Relaxed structures from a DFT study of the reaction N2H4* → NH2NH* + H* on Ir(211) precovered with 1.6 acac per nm²

They can include metastable forms and reference structures, such as a clean host or a free molecule. Learned potentials proposed many of the starting structures, and made any amorphous part.

A slab (C15H21Ir120O6), relaxed in rev-vdW-DF2 with the first 60 atoms held:
162
Lattice="13.643 0 0 -2.7286 13.3674 0 0 0 27.5" pbc="T T F"
Ir 6.822 0 6
Ir -0.273 1.337 6
Ir 6.276 2.674 6
Ir -0.819 4.01 6
Ir 5.73 5.347 6
Ir -1.364 6.684 6
Ir 5.184 8.02 6
Ir -1.91 9.357 6
Ir 4.639 10.694 6
Ir -2.456 12.031 6
Ir 2.183 0.446 6.788
Ir 8.732 1.782 6.788
Ir 1.637 3.119 6.788
Ir 8.186 4.456 6.788
Ir 1.091 5.792 6.788
Ir 7.64 7.129 6.788
Ir 0.546 8.466 6.788
Ir 7.094 9.803 6.788
Ir 0 11.139 6.788
Ir 6.549 12.476 6.788
Ir 11.187 0.891 7.575
Ir 4.093 2.228 7.575
Ir 10.642 3.565 7.575
Ir 3.547 4.901 7.575
Ir 10.096 6.238 7.575
Ir 3.002 7.575 7.575
Ir 9.55 8.912 7.575
Ir 2.456 10.248 7.575
Ir 9.004 11.585 7.575
Ir 1.91 12.922 7.575
Ir 0 0 8.363
Ir 6.549 1.337 8.363
Ir -0.546 2.674 8.363
Ir 6.003 4.01 8.363
Ir -1.091 5.347 8.363
Ir 5.457 6.684 8.363
Ir -1.637 8.02 8.363
Ir 4.912 9.357 8.363
Ir -2.183 10.694 8.363
Ir 4.366 12.031 8.363
Ir 9.004 0.446 9.151
Ir 1.91 1.782 9.151
Ir 8.459 3.119 9.151
Ir 1.364 4.456 9.151
Ir 7.913 5.792 9.151
Ir 0.819 7.129 9.151
Ir 7.367 8.466 9.151
Ir 0.273 9.803 9.151
Ir 6.822 11.139 9.151
Ir -0.273 12.476 9.151
Ir 4.366 0.891 9.938
Ir 10.914 2.228 9.938
Ir 3.82 3.565 9.938
Ir 10.369 4.901 9.938
Ir 3.274 6.238 9.938
Ir 9.823 7.575 9.938
Ir 2.729 8.912 9.938
Ir 9.277 10.248 9.938
Ir 2.183 11.585 9.938
Ir 8.732 12.922 9.938
Ir 13.344 1.34 10.715
Ir 6.247 2.671 10.714
Ir 12.793 4.01 10.723
Ir 5.706 5.347 10.718
Ir 12.254 6.682 10.714
Ir 5.151 8.01 10.718
Ir 11.707 9.351 10.721
Ir 4.607 10.692 10.721
Ir 11.165 12.026 10.712
Ir 4.062 13.358 10.72
Ir 2.159 0.441 11.441
Ir 8.692 1.775 11.46
Ir 1.606 3.12 11.451
Ir 8.161 4.449 11.454
Ir 1.066 5.79 11.453
Ir 7.608 7.128 11.461
Ir 0.513 8.47 11.486
Ir 7.053 9.795 11.456
Ir -0.026 11.13 11.486
Ir 6.525 12.474 11.454
Ir 11.193 0.893 12.295
Ir 4.094 2.221 12.266
Ir 10.652 3.53 12.301
Ir 3.557 4.902 12.297
Ir 10.103 6.235 12.261
Ir 3.013 7.558 12.324
Ir 9.557 8.945 12.299
Ir 2.453 10.239 12.286
Ir 9.005 11.588 12.261
Ir 1.922 12.925 12.325
Ir 13.639 0.004 13.109
Ir 6.539 1.336 13.116
Ir -0.538 2.677 13.147
Ir 6.014 4.01 13.115
Ir 12.543 5.358 13.146
Ir 5.476 6.686 13.132
Ir 12 8.015 13.121
Ir 4.915 9.344 13.12
Ir -2.181 10.705 13.11
Ir 4.387 12.028 13.134
Ir 8.945 0.461 13.769
Ir 1.859 1.768 13.754
Ir 8.442 3.121 13.784
Ir 1.302 4.468 13.763
Ir 7.889 5.783 13.776
Ir 0.809 7.119 13.779
Ir 7.382 8.48 13.793
Ir 0.243 9.792 13.836
Ir 6.785 11.114 13.764
Ir -0.306 12.531 13.767
Ir 3.735 3.542 14.538
Ir 10.263 4.91 14.505
Ir 9.734 7.524 14.508
Ir 8.638 12.896 14.527
Ir 4.266 0.907 14.569
Ir 10.848 2.226 14.559
Ir 3.219 6.203 14.553
Ir 2.688 8.889 14.555
Ir 9.213 10.235 14.591
Ir 2.103 11.578 14.577
O -0.269 9.78 15.922
H 6.68 3.336 16.324
H -2.059 12.899 16.304
O 4.685 1.573 16.435
C 4.577 2.935 16.419
O 9.702 11.011 16.396
C 9.511 12.361 16.386
O 2.889 9.407 16.478
C 2.766 10.757 16.497
H 4.856 11.211 16.537
O 10.742 1.871 16.628
C 3.209 3.492 16.584
O 3.16 5.904 16.624
C 1.423 11.373 16.578
C 8.106 12.825 16.581
H 13.241 0.867 16.803
H 5.703 4.743 16.821
C 0.223 10.549 16.779
H 2.475 2.73 16.881
C 5.804 3.653 16.91
H 7.436 12.013 16.889
C 10.688 13.154 16.891
C 3.947 11.478 17.097
H 3.807 12.568 17.06
C 10.489 0.748 17.161
C 2.964 4.798 17.201
H 1.412 12.305 17.155
H 5.98 3.386 17.968
H -1.474 10.193 18.039
H 10.87 12.895 17.95
C -0.456 10.592 18.115
H 4.076 11.153 18.146
H 8.654 0.56 18.206
C 9.712 0.771 18.444
H 1.327 4.546 18.53
H -0.469 11.618 18.51
C 2.39 4.841 18.584
H 0.129 9.978 18.822
H 9.765 1.765 18.904
H 2.451 5.857 18.991
H 7.324 13.362 19.143
H 2.893 4.123 19.248
